Calculated properties

PET-OMat-S (machine-learned potential) gives Y2NS (R3m, no. 160) a C44 of 70.73 GPa, a ν_VRH of 0.234, a vL (polycrystal) of 6.236 km/s, a transverse elastic wave velocity in the polycrystal of 3.677 km/s and an elastic-constant Debye temperature TD of 462.8 K.

DFT-LDA gives Hf4SSe5Te2 (Pm, no. 6) an electronic DOS in a window of about ±0.4 eV centered on the Fermi energy of 0.376 states/eV per atom.